Crystal; Space group; System; Functional; Remark; Result
hexagonal Ba₅Ru₂O₁₀; P6₃/mmc, no. 194; (101̄0) facet, a half-occupied layer of Ba₄O₂ termination above 2 O; r2SCAN meta-GGA; -; "outer atoms move out from slab middle (O) -0.93 Å; outer atoms move out from slab middle (Ba) -0.19 Å"
MgCu4In; F-43m; (100) surface, ending in half a plane of Mg over 2 Cu; r2SCAN meta-GGA; -; outer atoms move out from slab middle (Mg) -0.34 Å
orthorhombic BaYCuTe₃; Cmcm, no. 63; (011) facet, Cu termination above Te; r2SCAN+rVV10; -; outer atoms move out from slab middle (Cu) -0.60 Å
rhombohedral KTe₃O₆F; R3̄, no. 148; (011̄2) facet, Te termination above O; r2SCAN meta-GGA; -; outer atoms move out from slab middle (Te) -0.27 Å
triclinic ordered Hf₀.₅Zr₀.₅O₂; P1̄, no. 2; (111) facet, O termination above O and O; r2SCAN meta-GGA; -; outer atoms move out from slab middle (O) 0.00 Å
LiHg3; P63/mmc; (10-11) surface, ending in LiHg over 2 Hg; r2SCAN meta-GGA; -; "outer atoms move out from slab middle (Hg) 0.12 Å; outer atoms move out from slab middle (Li) -0.30 Å"
hexagonal Ge₂Sb₂Te₅; -; (011̄1) facet, Te termination above Ge; r2SCAN+rVV10; -; outer atoms move out from slab middle (Te) -0.04 Å
Mg2Ge2As3P; C2; (100) surface, ending in half a plane of As over MgGe; r2SCAN meta-GGA; -; outer atoms move out from slab middle (As) 0.12 Å
Li2FeSiO4; Pmn21; (120) surface, ending in Li over FeO, half a plane of O and LiO; r2SCAN+U; -; outer atoms move out from slab middle (Li) -0.11 Å
triclinic CaSn₂O₅; P1̄, no. 2; (001) facet, a half-occupied layer of Sn termination above O; r2SCAN meta-GGA; -; outer atoms move out from slab middle (Sn) -1.45 Å
hexagonal CaAuP; P6₃/mmc, no. 194; (101̄0) facet, AuP termination above 2 Ca; r2SCAN meta-GGA; -; "outer atoms move out from slab middle (Au) -0.67 Å; outer atoms move out from slab middle (P) -0.04 Å"
monoclinic LiSr₃IrO₆; C2/c, no. 15; (010) facet, 2 Sr termination above 2 O; r2SCAN meta-GGA; -; outer atoms move out from slab middle (Sr) -0.21 Å
Na2Ti2Sb2O; I4/mmm; (103) surface, ending in half a plane of Ti over Na; r2SCAN meta-GGA; -; outer atoms move out from slab middle (Ti) -0.47 Å
Ba3Ag4Au2; C2/m; (001) surface, ending in Ag over Ba; r2SCAN meta-GGA; -; outer atoms move out from slab middle (Ag) -0.19 Å
tetragonal Mg₂AgSn; P4/mmm, no. 123; (001) facet, a half-occupied layer of Sn termination above Mg; r2SCAN meta-GGA; -; outer atoms move out from slab middle (Sn) -0.40 Å
monoclinic AgBS₂; C2/c, no. 15; (111̄) facet, S termination above B; r2SCAN+rVV10; -; outer atoms move out from slab middle (S) 0.17 Å
hcp Mg; -; (101̄0) facet, Mg termination above Mg; r2SCAN meta-GGA; -; outer atoms move out from slab middle (Mg) -0.12 Å
MnPdSi; P-62m; (20-21) surface, ending in half a plane of Pd over MnSi, pattern: 1 of 2 that end so; r2SCAN meta-GGA; -; outer atoms move out from slab middle (Pd) -0.22 Å
TbCr4Al8; I4/mmm; (110) surface, ending in half a plane of Cr over 2 Al; r2SCAN meta-GGA; -; outer atoms move out from slab middle (Cr) -0.11 Å
tetragonal Ca₂Pt₇AlP₃; I4̄m2, no. 119; (116) facet, PtP termination above 2 Pt; r2SCAN meta-GGA; -; "outer atoms move out from slab middle (Pt) 0.07 Å; outer atoms move out from slab middle (P) -0.07 Å"
orthorhombic Mg₂TaN₃; Cmc2₁, no. 36; (110) facet, N termination above MgTaN; r2SCAN meta-GGA; -; outer atoms move out from slab middle (N) -0.06 Å
Cd3ZnTe4; P-43m; (100) surface, ending in half a plane of Cd over 2 Te; r2SCAN+rVV10; -; outer atoms move out from slab middle (Cd) -1.48 Å
orthorhombic KTb₂CuS₄; Cmcm, no. 63; (001) facet, a half-occupied layer of KCuS termination above S; r2SCAN meta-GGA; -; "outer atoms move out from slab middle (S) 0.06 Å; outer atoms move out from slab middle (K) -0.33 Å; outer atoms move out from slab middle (Cu) -0.25 Å"
BaMgSi; Pnma; (100) surface, ending in Ba over Mg; r2SCAN meta-GGA; The ionisation energy lies outside the usual range, so it may be wrong; outer atoms move out from slab middle (Ba) -0.13 Å
InGeSbO6; P42nm; (110) surface, ending in 2 O over O; r2SCAN meta-GGA; -; outer atoms move out from slab middle (O) 0.03 Å
hexagonal W₂MoSe₂S₄; P6̄m2, no. 187; (0001) facet, S termination above W, S and Se; r2SCAN+rVV10; -; outer atoms move out from slab middle (S) 0.00 Å
CaPtSi; Pnma; (100) surface, ending in half a plane of Ca over half a plane of Ca and Si; r2SCAN meta-GGA; -; outer atoms move out from slab middle (Ca) -0.17 Å
C8H12Cu2O8P2; P21/c; (011) surface, ending in half a plane of H over 3 H; r2SCAN+rVV10; -; outer atoms move out from slab middle (H) 0.02 Å
orthorhombic PbSe; Cmcm, no. 63; (001) facet, a half-occupied layer of PbSe termination above PbSe; r2SCAN+rVV10; -; "outer atoms move out from slab middle (Se) -0.07 Å; outer atoms move out from slab middle (Pb) -0.28 Å"
orthorhombic BeSiAsP; I2₁2₁2₁, no. 24; (001) facet, a half-occupied layer of As termination above BeSi; r2SCAN meta-GGA; -; outer atoms move out from slab middle (As) 0.06 Å
tetragonal As₂O₅; P4₁2₁2, no. 92; (100) facet, O termination above O and As; r2SCAN meta-GGA; -; outer atoms move out from slab middle (O) 0.00 Å
monoclinic MnSb₂Te₄; C2/m, no. 12; (010) facet, MnSb₂Te₄ termination above MnSb₂Te₄; r2SCAN+rVV10; -; outer atoms move out from slab middle (Mn) -0.35 Å